Relaxed structures from a DFT study of Nb on Ta's site at the 1/2⟨111⟩ edge dislocation in Ta (Im-3m)

They can include metastable forms and reference structures, such as a clean host or a free molecule. Learned potentials proposed many of the starting structures, and made any amorphous part.

The defect in the dipole's cell (NbTa413), relaxed in PBEsol with the first 231 atoms held:
414
Lattice="32.7401 0 0 0.522 27.8847 -2.6796 0 0 8.0389" pbc="T T T"
Ta 11.855 17.828 -1.352
Ta 14.636 17.769 -1.359
Ta 6.124 22.392 -1.351
Ta 14.77 22.425 -1.352
Ta 9.01 22.459 -1.354
Ta 11.891 22.471 -1.352
Ta 20.839 26.683 -1.354
Ta 3.021 26.77 -1.357
Ta 6.016 26.922 -1.368
Ta 8.977 27.024 -1.365
Ta 6.289 17.736 -1.341
Ta 9.064 17.816 -1.35
Ta 17.841 26.846 -1.341
Ta 11.919 27.045 -1.347
Ta 14.866 26.98 -1.337
Ta 6.184 5.792 -0.051
Ta 9.29 5.956 -0.074
Ta 5.526 10.532 -0.064
Ta 8.22 10.731 -0.057
Ta 27.271 0.84 -0.009
Ta 24.329 0.877 -0.025
Ta 30.217 0.892 0.003
Ta 0.45 1.016 0.001
Ta 21.366 0.99 -0.026
Ta 18.372 1.148 -0.014
Ta 3.452 1.175 -0.011
Ta 6.456 1.334 -0.024
Ta 15.372 1.312 -0.002
Ta 9.433 1.44 -0.022
Ta 12.394 1.43 0
Ta 24.4 5.441 -0.013
Ta 27.278 5.415 -0.011
Ta 30.16 5.448 -0.01
Ta 0.31 5.53 -0.017
Ta 21.514 5.519 -0.007
Ta 3.221 5.647 -0.031
Ta 18.609 5.633 0.006
Ta 15.654 5.775 0.022
Ta 16.301 10.52 0.037
Ta 13.612 10.721 0.035
Ta 10.917 10.816 -0.008
Ta 8.166 15.443 -0.017
Ta 13.68 15.44 -0.005
Ta 10.923 15.487 -0.01
Ta 8.097 20.133 -0.005
Ta 13.757 20.134 -0.019
Ta 10.927 20.164 -0.012
Ta 5.075 24.625 -0.025
Ta 16.786 24.638 0.001
Ta 8.014 24.724 -0.022
Ta 13.852 24.733 -0.004
Ta 10.933 24.766 -0.014
Ta 12.561 5.95 0.053
Ta 7.46 8.271 1.176
Ta 10.058 8.4 1.231
Ta 26.304 3.124 1.326
Ta 29.222 3.143 1.336
Ta 23.382 3.18 1.318
Ta 32.152 3.226 1.341
Ta 20.44 3.291 1.316
Ta 2.375 3.358 1.334
Ta 17.459 3.445 1.331
Ta 5.379 3.523 1.317
Ta 14.437 3.62 1.349
Ta 8.407 3.675 1.308
Ta 11.422 3.705 1.332
Ta 2.052 7.918 1.29
Ta 4.8 8.064 1.252
Ta 7.261 13.045 1.297
Ta 10 13.134 1.318
Ta 15.557 17.735 1.316
Ta 7.211 17.77 1.335
Ta 9.994 17.827 1.328
Ta 12.784 17.816 1.326
Ta 7.087 22.419 1.327
Ta 15.732 22.398 1.326
Ta 9.971 22.469 1.326
Ta 12.85 22.462 1.329
Ta 1.018 26.662 1.331
Ta 4.022 26.824 1.318
Ta 18.84 26.792 1.334
Ta 15.854 26.941 1.343
Ta 7.006 26.964 1.311
Ta 9.959 27.041 1.319
Ta 12.899 27.032 1.338
Ta 17.931 8 1.388
Ta 15.235 8.176 1.435
Ta 15.479 12.982 1.357
Ta 12.756 13.113 1.352
Ta 12.629 8.385 1.503
Ta 4.202 5.692 2.644
Ta 7.202 5.856 2.614
Ta 10.363 5.958 2.646
Ta 6.424 10.602 2.617
Ta 9.121 10.777 2.63
Ta 28.251 0.848 2.677
Ta 22.357 0.944 2.652
Ta 25.311 0.855 2.658
Ta 31.204 0.927 2.684
Ta 1.449 1.067 2.677
Ta 19.371 1.094 2.661
Ta 4.454 1.229 2.664
Ta 16.371 1.258 2.674
Ta 7.45 1.376 2.654
Ta 13.385 1.398 2.68
Ta 10.42 1.453 2.664
Ta 25.359 5.426 2.667
Ta 28.238 5.42 2.67
Ta 22.477 5.488 2.669
Ta 31.122 5.47 2.668
Ta 1.277 5.566 2.659
Ta 19.581 5.592 2.681
Ta 16.645 5.724 2.694
Ta 13.601 5.907 2.734
Ta 17.199 10.456 2.713
Ta 14.51 10.66 2.716
Ta 11.815 10.803 2.696
Ta 6.336 15.366 2.664
Ta 14.595 15.405 2.675
Ta 9.084 15.467 2.664
Ta 11.843 15.481 2.672
Ta 6.216 20.083 2.682
Ta 9.04 20.15 2.671
Ta 14.699 20.112 2.657
Ta 11.871 20.161 2.666
Ta 17.771 24.595 2.679
Ta 6.058 24.664 2.655
Ta 8.988 24.746 2.66
Ta 14.828 24.707 2.678
Ta 11.906 24.763 2.67
Ta 8.321 8.349 3.827
Ta 5.696 8.124 3.917
Ta 27.276 3.122 4.009
Ta 21.424 3.248 3.995
Ta 24.357 3.154 4
Ta 30.196 3.165 4.017
Ta 0.395 3.265 4.02
Ta 3.371 3.411 4.008
Ta 18.457 3.39 4.005
Ta 6.389 3.582 3.99
Ta 15.448 3.561 4.022
Ta 9.412 3.696 3.997
Ta 12.428 3.689 4.02
Ta 2.975 7.963 3.957
Ta 10.906 8.393 4.021
Ta 5.456 12.93 3.983
Ta 16.379 12.921 4.033
Ta 8.17 13.087 3.979
Ta 10.92 13.139 4.009
Ta 13.668 13.081 4.038
Ta 8.136 17.797 4.011
Ta 10.925 17.831 4.008
Ta 13.711 17.797 4.004
Ta 5.159 22.36 4.012
Ta 8.049 22.442 4.005
Ta 13.809 22.446 4.009
Ta 16.695 22.367 4.003
Ta 10.931 22.473 4.006
Ta 2.019 26.716 4.007
Ta 19.839 26.737 4.01
Ta 5.021 26.875 3.994
Ta 16.845 26.896 4.022
Ta 7.993 26.998 3.992
Ta 10.939 27.048 4.005
Ta 13.882 27.01 4.021
Ta 18.849 7.953 4.055
Ta 16.126 8.109 4.093
Ta 13.497 8.335 4.184
Ta 26.291 0.843 5.343
Ta 23.344 0.906 5.332
Ta 20.37 1.039 5.337
Ta 17.372 1.202 5.349
Ta 5.456 1.284 5.339
Ta 8.444 1.413 5.335
Ta 26.318 5.417 5.347
Ta 29.198 5.43 5.35
Ta 23.439 5.462 5.347
Ta 32.085 5.498 5.346
Ta 2.246 5.605 5.333
Ta 5.189 5.74 5.317
Ta 8.249 5.922 5.276
Ta 4.627 10.466 5.299
Ta 7.32 10.672 5.3
Ta 10.018 10.806 5.327
Ta 7.25 15.409 5.342
Ta 10.004 15.482 5.346
Ta 12.814 20.15 5.343
Ta 15.638 20.085 5.333
Ta 9.983 20.16 5.349
Ta 4.088 24.581 5.337
Ta 7.038 24.697 5.336
Ta 9.961 24.76 5.342
Ta 29.233 0.866 5.36
Ta 32.195 0.968 5.363
Ta 2.45 1.121 5.352
Ta 11.407 1.449 5.353
Ta 14.378 1.357 5.36
Ta 20.549 5.554 5.356
Ta 17.63 5.677 5.368
Ta 14.644 5.837 5.394
Ta 11.507 5.959 5.377
Ta 18.097 10.394 5.388
Ta 15.404 10.589 5.397
Ta 12.712 10.77 5.39
Ta 15.508 15.362 5.352
Ta 12.762 15.465 5.354
Ta 7.156 20.11 5.358
Ta 15.805 24.675 5.359
Ta 12.879 24.753 5.352
Ta 9.189 8.391 6.52
Ta 3.892 8.011 6.624
Ta 6.586 8.191 6.572
Ta 25.331 3.135 6.682
Ta 28.249 3.129 6.692
Ta 22.405 3.211 6.675
Ta 31.172 3.193 6.699
Ta 1.382 3.31 6.697
Ta 19.451 3.338 6.679
Ta 4.373 3.466 6.682
Ta 16.456 3.501 6.696
Ta 7.401 3.637 6.664
Ta 10.419 3.708 6.684
Ta 13.432 3.663 6.708
Ta 19.771 7.909 6.722
Ta 6.357 12.991 6.659
Ta 14.575 13.037 6.719
Ta 9.083 13.117 6.666
Ta 11.839 13.132 6.7
Ta 17.023 8.051 6.76
Ta 14.357 8.252 6.83
Ta 11.758 8.401 6.805
Ta 25.489 17.116 -1.379
Ta 22.801 17.295 -1.401
Ta 20.109 17.49 -1.392
Ta 17.391 17.649 -1.373
Ta 26.711 21.926 -1.379
Ta 23.567 22.047 -1.4
Ta 20.58 22.208 -1.373
Ta 17.66 22.332 -1.36
Ta 26.803 26.437 -1.357
Ta 23.833 26.528 -1.364
Ta 28.182 17.084 -1.337
Ta 30.881 17.219 -1.308
Ta 0.836 17.425 -1.305
Ta 3.544 17.599 -1.323
Ta 29.968 21.97 -1.282
Ta 33.022 22.151 -1.322
Ta 3.223 22.285 -1.338
Ta 29.767 26.476 -1.339
Ta 32.755 26.607 -1.344
Ta 24.708 19.552 -0.19
Ta 22.08 19.774 -0.096
Ta 19.359 19.931 -0.059
Ta 24.495 10.09 -0.009
Ta 27.282 10.057 -0.013
Ta 30.071 10.092 -0.015
Ta 21.731 10.191 0.004
Ta 32.836 10.195 -0.029
Ta 2.826 10.345 -0.049
Ta 18.999 10.337 0.022
Ta 24.538 14.803 -0.042
Ta 27.286 14.751 -0.013
Ta 30.037 14.801 0.016
Ta 21.826 14.964 -0.036
Ta 32.749 14.961 0.012
Ta 2.71 15.147 0.001
Ta 19.127 15.146 -0.025
Ta 5.425 15.316 -0.012
Ta 16.417 15.312 -0.01
Ta 27.296 19.494 -0.019
Ta 2.491 19.927 0.037
Ta 5.278 20.05 0.007
Ta 16.574 20.052 -0.03
Ta 25.783 24.198 -0.024
Ta 28.8 24.192 -0.001
Ta 22.763 24.323 -0.026
Ta 31.823 24.309 0.005
Ta 2.099 24.48 -0.013
Ta 19.754 24.495 -0.009
Ta 32.509 19.768 0.077
Ta 29.883 19.544 0.167
Ta 26.337 7.727 1.329
Ta 29.168 7.74 1.324
Ta 23.509 7.775 1.338
Ta 31.992 7.807 1.313
Ta 26.364 12.406 1.321
Ta 29.121 12.424 1.333
Ta 23.611 12.481 1.321
Ta 31.869 12.525 1.331
Ta 20.883 12.625 1.33
Ta 1.852 12.687 1.319
Ta 18.179 12.798 1.345
Ta 4.556 12.866 1.307
Ta 26.395 17.086 1.307
Ta 23.699 17.225 1.283
Ta 21.008 17.429 1.285
Ta 18.302 17.6 1.301
Ta 24.606 21.981 1.262
Ta 21.564 22.161 1.302
Ta 4.192 22.324 1.337
Ta 18.628 22.293 1.315
Ta 27.79 26.435 1.332
Ta 24.826 26.487 1.316
Ta 30.761 26.514 1.341
Ta 21.84 26.626 1.322
Ta 20.7 7.869 1.353
Ta 29.089 17.113 1.351
Ta 31.781 17.29 1.379
Ta 1.736 17.488 1.371
Ta 4.455 17.649 1.35
Ta 27.853 21.927 1.352
Ta 31.011 22.036 1.381
Ta 1.268 22.198 1.352
Ta 25.574 19.512 2.49
Ta 1.01 10.242 2.645
Ta 3.728 10.404 2.624
Ta 25.446 14.767 2.64
Ta 22.726 14.904 2.64
Ta 22.968 19.708 2.561
Ta 20.275 19.884 2.608
Ta 17.507 20.016 2.643
Ta 23.774 24.267 2.648
Ta 25.423 10.072 2.668
Ta 28.213 10.063 2.667
Ta 30.996 10.12 2.661
Ta 22.649 10.15 2.679
Ta 19.905 10.285 2.695
Ta 28.204 14.762 2.681
Ta 30.94 14.847 2.698
Ta 0.907 15.027 2.688
Ta 20.027 15.087 2.65
Ta 3.612 15.205 2.676
Ta 17.322 15.259 2.665
Ta 0.665 19.826 2.743
Ta 3.414 19.972 2.705
Ta 26.789 24.183 2.664
Ta 29.805 24.215 2.688
Ta 20.752 24.44 2.665
Ta 32.833 24.368 2.678
Ta 3.096 24.532 2.662
Ta 28.145 19.485 2.77
Ta 30.742 19.621 2.818
Ta 25.655 21.939 3.946
Ta 27.281 7.725 4.007
Ta 0.189 7.84 3.988
Ta 21.633 7.833 4.026
Ta 24.451 7.754 4.014
Ta 30.11 7.757 4.001
Ta 24.526 12.446 4.001
Ta 27.283 12.405 4.006
Ta 30.04 12.446 4.011
Ta 21.79 12.573 4.006
Ta 32.78 12.575 4.008
Ta 2.754 12.745 3.994
Ta 19.079 12.739 4.021
Nb 27.288 17.079 4.005
Ta 24.61 17.163 3.964
Ta 29.969 17.159 4.049
Ta 21.909 17.364 3.959
Ta 2.638 17.545 4.044
Ta 19.208 17.547 3.974
Ta 5.369 17.695 4.024
Ta 16.476 17.695 3.991
Ta 22.556 22.11 3.973
Ta 32.027 22.099 4.046
Ta 2.249 22.243 4.026
Ta 19.601 22.252 3.99
Ta 28.777 26.449 4.018
Ta 25.816 26.456 3.997
Ta 22.839 26.574 3.998
Ta 31.755 26.557 4.019
Ta 32.673 17.36 4.058
Ta 28.922 21.935 4.068
Ta 26.446 19.484 5.233
Ta 23.849 19.63 5.202
Ta 26.352 10.062 5.347
Ta 29.143 10.073 5.346
Ta 31.918 10.154 5.336
Ta 1.921 10.292 5.318
Ta 23.634 14.849 5.317
Ta 26.37 14.763 5.332
Ta 20.928 15.028 5.326
Ta 18.226 15.203 5.34
Ta 21.184 19.833 5.275
Ta 18.436 19.976 5.312
Ta 24.779 24.224 5.327
Ta 21.755 24.384 5.339
Ta 23.571 10.117 5.354
Ta 20.815 10.236 5.369
Ta 29.128 14.764 5.373
Ta 31.849 14.901 5.374
Ta 1.808 15.087 5.364
Ta 4.518 15.262 5.351
Ta 1.574 19.879 5.41
Ta 4.345 20.013 5.374
Ta 27.793 24.18 5.351
Ta 30.811 24.254 5.37
Ta 1.099 24.425 5.352
Ta 18.76 24.547 5.356
Ta 29.014 19.509 5.52
Ta 31.621 19.699 5.46
Ta 25.393 7.737 6.691
Ta 28.224 7.728 6.685
Ta 22.569 7.802 6.701
Ta 31.052 7.779 6.676
Ta 1.123 7.877 6.66
Ta 25.445 12.425 6.679
Ta 28.202 12.406 6.69
Ta 22.698 12.523 6.682
Ta 30.956 12.481 6.692
Ta 0.948 12.628 6.684
Ta 19.98 12.682 6.695
Ta 3.655 12.805 6.67
Ta 17.279 12.858 6.708

The defect in the dipole's cell (NbTa413), relaxed in PBEsol with the first 232 atoms held:
414
Lattice="32.7401 0 0 0.522 27.8847 -2.6796 0 0 8.0389" pbc="T T T"
Ta 25.494 17.116 -1.394
Ta 26.711 21.93 -1.378
Ta 26.803 26.438 -1.357
Ta 23.833 26.528 -1.364
Ta 3.021 26.77 -1.357
Ta 28.187 17.083 -1.33
Ta 30.885 17.22 -1.304
Ta 0.838 17.426 -1.303
Ta 29.965 21.97 -1.281
Ta 33.022 22.151 -1.322
Ta 29.767 26.477 -1.339
Ta 32.755 26.607 -1.344
Ta 24.707 19.549 -0.19
Ta 6.184 5.792 -0.051
Ta 9.29 5.956 -0.074
Ta 5.526 10.532 -0.064
Ta 27.271 0.84 -0.009
Ta 24.329 0.877 -0.025
Ta 30.217 0.892 0.003
Ta 0.45 1.016 0.001
Ta 21.366 0.99 -0.026
Ta 3.452 1.175 -0.011
Ta 24.4 5.441 -0.013
Ta 27.278 5.415 -0.011
Ta 30.16 5.448 -0.01
Ta 0.31 5.53 -0.017
Ta 21.514 5.519 -0.007
Ta 3.221 5.647 -0.031
Ta 18.609 5.633 0.006
Ta 15.654 5.775 0.022
Ta 24.496 10.09 -0.008
Ta 27.282 10.057 -0.012
Ta 30.071 10.093 -0.016
Ta 21.73 10.191 0.004
Ta 32.836 10.195 -0.029
Ta 2.827 10.346 -0.049
Ta 18.999 10.337 0.022
Ta 27.287 14.749 -0.013
Ta 24.538 14.805 -0.042
Ta 30.036 14.803 0.017
Ta 32.749 14.962 0.012
Ta 27.296 19.495 -0.019
Ta 25.784 24.198 -0.024
Ta 28.8 24.193 -0.001
Ta 31.823 24.31 0.005
Ta 2.1 24.481 -0.013
Ta 12.561 5.95 0.053
Ta 32.509 19.768 0.077
Ta 29.882 19.544 0.167
Ta 7.46 8.271 1.176
Ta 10.058 8.4 1.231
Ta 26.304 3.124 1.326
Ta 29.222 3.143 1.336
Ta 23.382 3.18 1.318
Ta 32.152 3.226 1.341
Ta 20.44 3.291 1.316
Ta 2.375 3.358 1.334
Ta 17.459 3.445 1.331
Ta 5.379 3.523 1.317
Ta 14.437 3.62 1.349
Ta 8.407 3.675 1.308
Ta 11.422 3.705 1.332
Ta 26.337 7.727 1.329
Ta 29.168 7.74 1.324
Ta 23.509 7.775 1.338
Ta 31.992 7.807 1.313
Ta 2.052 7.918 1.29
Ta 4.8 8.064 1.252
Ta 26.363 12.407 1.323
Ta 29.122 12.422 1.332
Ta 23.611 12.481 1.321
Ta 31.87 12.525 1.331
Ta 1.853 12.686 1.319
Ta 26.391 17.084 1.301
Ta 24.613 21.978 1.26
Ta 27.791 26.436 1.332
Ta 24.826 26.488 1.315
Ta 30.761 26.514 1.341
Ta 1.018 26.662 1.331
Ta 20.7 7.869 1.353
Ta 17.931 8 1.388
Ta 15.235 8.176 1.435
Ta 29.084 17.113 1.366
Ta 31.781 17.29 1.379
Ta 1.737 17.488 1.371
Ta 27.856 21.93 1.352
Ta 31.011 22.037 1.38
Ta 1.268 22.199 1.351
Ta 12.629 8.385 1.503
Ta 25.575 19.501 2.494
Ta 4.202 5.692 2.644
Ta 7.202 5.856 2.614
Ta 10.363 5.958 2.646
Ta 1.011 10.242 2.645
Ta 3.728 10.404 2.624
Ta 6.424 10.602 2.617
Ta 25.45 14.774 2.645
Ta 23.775 24.265 2.647
Ta 28.251 0.848 2.677
Ta 22.357 0.944 2.652
Ta 25.311 0.855 2.658
Ta 31.204 0.927 2.684
Ta 1.449 1.067 2.677
Ta 4.454 1.229 2.664
Ta 25.359 5.426 2.667
Ta 28.238 5.42 2.67
Ta 22.477 5.488 2.669
Ta 31.122 5.47 2.668
Ta 1.277 5.566 2.659
Ta 19.581 5.592 2.681
Ta 16.645 5.724 2.694
Ta 13.601 5.907 2.734
Ta 25.423 10.071 2.669
Ta 28.213 10.061 2.667
Ta 30.996 10.12 2.661
Ta 22.649 10.151 2.679
Ta 19.905 10.285 2.695
Ta 28.207 14.755 2.678
Ta 30.944 14.846 2.698
Ta 0.909 15.026 2.688
Ta 0.666 19.828 2.743
Ta 26.79 24.183 2.664
Ta 29.805 24.215 2.688
Ta 32.833 24.369 2.678
Ta 28.145 19.488 2.77
Ta 30.743 19.623 2.818
Ta 8.321 8.349 3.827
Ta 5.696 8.124 3.917
Ta 25.653 21.937 3.944
Ta 27.276 3.122 4.009
Ta 21.424 3.248 3.995
Ta 24.357 3.154 4
Ta 30.196 3.165 4.017
Ta 0.395 3.265 4.02
Ta 3.371 3.411 4.008
Ta 18.457 3.39 4.005
Ta 6.389 3.582 3.99
Ta 15.448 3.561 4.022
Ta 9.412 3.696 3.997
Ta 12.428 3.689 4.02
Ta 27.281 7.724 4.008
Ta 0.189 7.84 3.988
Ta 21.633 7.833 4.026
Ta 24.45 7.754 4.015
Ta 30.111 7.757 4.001
Ta 2.975 7.963 3.957
Ta 10.906 8.393 4.021
Ta 24.526 12.447 4
Ta 27.283 12.402 4.006
Ta 30.04 12.447 4.013
Ta 21.789 12.573 4.006
Ta 32.78 12.575 4.008
Ta 2.755 12.745 3.994
Ta 27.288 17.072 4.005
Ta 24.593 17.164 3.961
Ta 32.027 22.1 4.046
Ta 28.777 26.449 4.018
Ta 25.816 26.456 3.996
Ta 22.84 26.574 3.997
Ta 31.755 26.557 4.019
Ta 2.019 26.716 4.007
Ta 18.849 7.953 4.055
Ta 16.126 8.109 4.093
Ta 29.986 17.161 4.052
Ta 32.679 17.36 4.059
Ta 28.924 21.933 4.071
Ta 13.497 8.335 4.184
Ta 26.445 19.487 5.234
Ta 26.291 0.843 5.343
Ta 23.344 0.906 5.332
Ta 20.37 1.039 5.337
Ta 26.318 5.417 5.347
Ta 29.198 5.43 5.35
Ta 23.439 5.462 5.347
Ta 32.085 5.498 5.346
Ta 2.246 5.605 5.333
Ta 5.189 5.74 5.317
Ta 8.249 5.922 5.276
Ta 26.352 10.06 5.348
Ta 29.143 10.073 5.346
Ta 31.918 10.155 5.336
Ta 1.921 10.292 5.318
Ta 4.627 10.466 5.299
Ta 23.631 14.848 5.316
Ta 26.367 14.756 5.335
Ta 24.78 24.224 5.327
Ta 29.233 0.866 5.36
Ta 32.195 0.968 5.363
Ta 2.45 1.121 5.352
Ta 20.549 5.554 5.356
Ta 17.63 5.677 5.368
Ta 14.644 5.837 5.394
Ta 11.507 5.959 5.377
Ta 23.571 10.117 5.355
Ta 20.815 10.236 5.369
Ta 29.124 14.773 5.369
Ta 31.848 14.901 5.376
Ta 1.809 15.088 5.364
Ta 27.793 24.181 5.35
Ta 30.811 24.254 5.37
Ta 1.099 24.425 5.352
Ta 29.014 19.499 5.517
Ta 31.619 19.701 5.46
Ta 9.189 8.391 6.52
Ta 3.892 8.011 6.624
Ta 6.586 8.191 6.572
Ta 25.331 3.135 6.682
Ta 28.249 3.129 6.692
Ta 22.405 3.211 6.675
Ta 31.172 3.193 6.699
Ta 1.382 3.31 6.697
Ta 19.451 3.338 6.679
Ta 4.373 3.466 6.682
Ta 16.456 3.501 6.696
Ta 7.401 3.637 6.664
Ta 10.419 3.708 6.684
Ta 13.432 3.663 6.708
Ta 25.393 7.737 6.691
Ta 28.225 7.728 6.686
Ta 22.569 7.802 6.701
Ta 31.052 7.78 6.677
Ta 1.123 7.877 6.66
Ta 19.771 7.909 6.722
Ta 25.444 12.422 6.681
Ta 28.203 12.407 6.689
Ta 22.698 12.524 6.682
Ta 30.956 12.482 6.692
Ta 0.948 12.629 6.683
Ta 3.656 12.804 6.67
Ta 17.023 8.051 6.76
Ta 14.357 8.252 6.83
Ta 11.758 8.401 6.805
Ta 22.801 17.294 -1.401
Ta 20.108 17.49 -1.393
Ta 17.393 17.65 -1.374
Ta 11.86 17.834 -1.355
Ta 14.644 17.759 -1.353
Ta 23.569 22.047 -1.4
Ta 20.581 22.208 -1.373
Ta 17.663 22.332 -1.361
Ta 9.013 22.457 -1.354
Ta 11.893 22.463 -1.355
Ta 20.839 26.683 -1.353
Ta 6.016 26.922 -1.368
Ta 8.977 27.023 -1.365
Ta 3.546 17.599 -1.323
Ta 6.29 17.736 -1.34
Ta 9.067 17.816 -1.35
Ta 3.224 22.285 -1.338
Ta 6.125 22.391 -1.35
Ta 14.779 22.435 -1.346
Ta 17.842 26.846 -1.341
Ta 11.919 27.043 -1.347
Ta 14.867 26.979 -1.336
Ta 8.22 10.731 -0.057
Ta 22.079 19.775 -0.098
Ta 19.357 19.932 -0.061
Ta 18.372 1.148 -0.014
Ta 6.456 1.334 -0.024
Ta 15.371 1.312 -0.001
Ta 9.434 1.44 -0.023
Ta 12.394 1.43 0
Ta 16.301 10.521 0.037
Ta 13.612 10.721 0.035
Ta 10.917 10.816 -0.008
Ta 21.826 14.964 -0.037
Ta 2.71 15.146 0.001
Ta 19.127 15.145 -0.025
Ta 5.425 15.316 -0.012
Ta 16.416 15.313 -0.01
Ta 8.166 15.443 -0.017
Ta 13.678 15.438 -0.003
Ta 10.923 15.489 -0.011
Ta 2.491 19.927 0.038
Ta 5.279 20.05 0.008
Ta 8.096 20.132 -0.004
Ta 13.753 20.133 -0.03
Ta 16.572 20.053 -0.033
Ta 10.92 20.164 0.004
Ta 22.764 24.323 -0.026
Ta 19.755 24.495 -0.009
Ta 5.075 24.625 -0.024
Ta 16.786 24.638 0.001
Ta 8.014 24.724 -0.022
Ta 13.851 24.735 -0.002
Ta 10.935 24.763 -0.015
Ta 20.883 12.626 1.33
Ta 18.179 12.798 1.345
Ta 4.556 12.866 1.307
Ta 7.262 13.045 1.298
Ta 10 13.134 1.318
Ta 23.696 17.224 1.28
Ta 21.006 17.429 1.282
Ta 18.301 17.601 1.3
Ta 15.559 17.733 1.317
Ta 7.211 17.77 1.336
Ta 9.993 17.825 1.328
Ta 12.785 17.819 1.327
Ta 21.565 22.161 1.302
Ta 4.193 22.324 1.337
Ta 18.628 22.294 1.315
Ta 7.088 22.419 1.328
Ta 15.733 22.4 1.327
Ta 9.97 22.471 1.325
Ta 12.85 22.458 1.329
Ta 21.84 26.626 1.322
Ta 4.022 26.824 1.319
Ta 18.839 26.791 1.334
Ta 15.854 26.941 1.345
Ta 7.007 26.963 1.312
Ta 9.958 27.04 1.319
Ta 12.899 27.032 1.338
Ta 15.479 12.982 1.358
Ta 12.756 13.113 1.351
Ta 4.456 17.649 1.35
Ta 9.121 10.777 2.63
Ta 22.727 14.902 2.639
Ta 22.97 19.708 2.559
Ta 20.274 19.885 2.607
Ta 17.508 20.016 2.642
Ta 14.706 20.112 2.642
Ta 19.372 1.094 2.661
Ta 16.371 1.259 2.674
Ta 7.45 1.376 2.654
Ta 13.385 1.398 2.68
Ta 10.42 1.452 2.664
Ta 17.199 10.456 2.713
Ta 14.51 10.66 2.716
Ta 11.815 10.803 2.696
Ta 20.027 15.087 2.65
Ta 3.613 15.205 2.676
Ta 17.322 15.259 2.666
Ta 6.336 15.365 2.664
Ta 14.595 15.407 2.676
Ta 9.084 15.467 2.665
Ta 11.844 15.48 2.671
Ta 3.415 19.972 2.705
Ta 6.216 20.083 2.684
Ta 9.043 20.149 2.675
Ta 11.875 20.16 2.678
Ta 20.753 24.44 2.665
Ta 3.096 24.532 2.662
Ta 17.771 24.595 2.68
Ta 6.057 24.664 2.655
Ta 8.988 24.746 2.66
Ta 14.827 24.704 2.679
Ta 11.907 24.764 2.668
Ta 19.079 12.74 4.021
Ta 5.456 12.93 3.983
Ta 16.379 12.921 4.033
Ta 8.17 13.087 3.979
Ta 10.92 13.139 4.009
Ta 13.667 13.082 4.037
Ta 21.904 17.364 3.959
Ta 2.639 17.546 4.044
Ta 19.206 17.549 3.973
Ta 5.37 17.695 4.024
Ta 16.473 17.696 3.992
Ta 8.134 17.797 4.013
Ta 10.917 17.822 4.003
Ta 13.708 17.804 4.008
Ta 22.558 22.11 3.973
Ta 2.249 22.243 4.027
Ta 19.6 22.252 3.99
Ta 5.159 22.36 4.012
Ta 8.047 22.442 4.007
Ta 13.807 22.439 4.012
Ta 16.692 22.366 4.003
Ta 10.922 22.483 4.001
Ta 19.839 26.736 4.01
Ta 5.02 26.875 3.995
Ta 16.846 26.896 4.022
Ta 7.992 26.999 3.992
Ta 10.939 27.048 4.005
Ta 13.882 27.008 4.021
Ta 23.846 19.631 5.202
Ta 17.373 1.202 5.349
Ta 5.456 1.284 5.339
Ta 8.444 1.413 5.334
Ta 7.32 10.672 5.3
Ta 10.019 10.807 5.327
Ta 20.926 15.026 5.326
Ta 18.226 15.203 5.34
Ta 7.25 15.409 5.343
Ta 10.003 15.48 5.347
Ta 21.182 19.834 5.274
Ta 18.432 19.977 5.312
Ta 15.628 20.085 5.332
Nb 12.815 20.151 5.344
Ta 21.756 24.384 5.339
Ta 4.089 24.581 5.338
Ta 7.038 24.697 5.336
Ta 9.961 24.761 5.344
Ta 11.407 1.449 5.353
Ta 14.378 1.357 5.36
Ta 18.097 10.394 5.388
Ta 15.404 10.589 5.397
Ta 12.712 10.77 5.39
Ta 4.518 15.262 5.351
Ta 15.508 15.36 5.352
Ta 12.763 15.467 5.354
Ta 1.575 19.88 5.41
Ta 4.346 20.013 5.374
Ta 7.16 20.11 5.358
Ta 9.994 20.161 5.351
Ta 18.76 24.547 5.355
Ta 12.879 24.749 5.352
Ta 15.805 24.677 5.358
Ta 19.98 12.682 6.695
Ta 17.279 12.858 6.709
Ta 6.357 12.992 6.659
Ta 14.575 13.037 6.719
Ta 9.083 13.117 6.666
Ta 11.839 13.133 6.7
